Calculated properties

We ran r²SCAN + T-matrix and Boltzmann transport on a phosphorus dopant on a silicon site (P_Si) in beta-N4Si3 [P63/m] (q = -3, P relaxed off-site to a vacancy–interstitial-like geometry, no electron–phonon scattering, defect density 1e20 cm⁻³) (remark: this method missed its lab check on dopants that give free carriers; the defect's scattering is probably a little low; this method makes the pure crystal's conductivity far too high) and found that its mean phonon scattering rate at 2 THz due solely to defect-induced IFC changes is 0.84 ns⁻¹, its mean phonon scattering rate at 3 THz due solely to defect-induced IFC changes is 9.1 ns⁻¹, its mean phonon scattering rate at 4 THz due solely to defect-induced IFC changes is 21 ns⁻¹, its mean phonon scattering rate at 6 THz due solely to defect-induced IFC changes is 200 ns⁻¹, its mean phonon scattering rate at 8 THz due solely to defect-induced IFC changes is 210 ns⁻¹ and its mean phonon scattering rate at 12 THz due solely to defect-induced IFC changes is 210 ns⁻¹. We ran HSE06 ΔSCF on r²SCAN+rVV10 geometries on a surface Ga atom (bonded to 3 N, and to N of the adsorbate; 0.1 Å below the adsorbate-free surface's top heavy atom; one of 2 alike) beside reacted SiH(NMe2)3 (split into C4H13N2Si (on Ga and N) and C2H6N (on Ga)) on clean GaN(10-10) (adsorbed at an areal density of 1.01/nm²) (remark: its lab check passed, but had no case like this; its calibration, in a metal, may not carry over; other products may be lower) and found that its Ga 2p3/2 binding energy (referenced to the vacuum level of the adsorbate-free surface, calibrated to one measured line) is 1121.70 eV. When an extra Ge atom in amorphous Ta2O5 (Fermi level at mid-gap) is calculated with DD-PBE0 on r²SCAN geometries (remark: not checked against measurements; a learned potential made the glass), the ground-state charge state is 4 e. We ran DFT-r2SCAN on cubic Ru [Fm-3m] (under equibiaxial tensile strain in the (110) plane, relaxed along the normal) (remark: past the first instability in r2SCAN) and found that its mean in-plane Cauchy stress at a biaxial strain of 4% is 23.5 GPa, its mean in-plane Cauchy stress at a biaxial strain of 6% is 31.7 GPa, its mean in-plane Cauchy stress at a biaxial strain of 8% is 37.7 GPa, its mean in-plane Cauchy stress at a biaxial strain of 10% is 41.7 GPa, its mean in-plane Cauchy stress at a biaxial strain of 12% is 44.2 GPa and its mean in-plane Cauchy stress at a biaxial strain of 14% is 45.2 GPa.